{"compound": "AlN, layered hexagonal, buckling suppressed by constraint, cation-site dopants Zn (16.7%) and Hf (16.7%)", "system": "Al32Zn8Hf8N48 SQS supercell, one configuration, coherent with wurtzite (0001) at +1% biaxial strain", "method": "r²SCAN+rVV10", "remark": "not checked against measurements", "ΔE relative to the wurtzite film [meV per formula unit]": 254.9}